First-principles data

Crystal & Space group & Method & Remark & Result & experiment \\
\hline
zinc-blende GaAs & - & HSE06 hybrid DFT & - & calculated energy band gap 1.36 eV & band gap = 1.42 eV (sphalerite, 298 K) \\
BaU2O7 & I4/mmm & r²SCAN+U & - & formation enthalpy -3.17 eV atom⁻¹ & BaU2O7 (I41/amd): formation enthalpy = -3237.2 kJ/mol (298.15 K, solution calorimetry) \\
TiFe3Ga2 & P-3m1 & r2SCAN meta-GGA & the magnetic order is undecided & largest atomic magnetic moment 2.54 μB; saturation magnetic polarisation Js 0.84 T; abs(P(EF)) 68 % & - \\
(100) chalcopyrite MgSiSb2 surface & - & r2SCAN meta-GGA & - & surface energy per unit area 0.63 J/m^2 & - \\
TcCo3 & P6_3/mmc, no. 194 & r2SCAN meta-GGA & - & largest atomic magnetic moment 1.49 μB; saturation magnetic polarisation Js 0.00 T; abs(P(EF)) 0.00 %; energetic preference for ferromagnetism over the lowest-lying alternative ordering -48 meV per magnetic atom & - \\
MgGe2Se5 & C2/m & r²SCAN+rVV10 & - & formation enthalpy -0.53 eV atom⁻¹ & - \\
ZnIn2SnSb4 & P-42c & r²SCAN+rVV10 & - & D_calc 5.69 g/cm^3; E_compound − E_competing phases 5 meV atom⁻¹; cohesive energy (E_coh) 2.84 eV atom⁻¹; total DOS at the Fermi energy 0.02 per eV per atom & - \\
NaAl2Sb2O6F & R32 & r2SCAN meta-GGA & - & D_calc 3.76 g/cm^3; E_compound − E_competing phases 153 meV atom⁻¹; cohesive energy (E_coh) 4.92 eV atom⁻¹ & - \\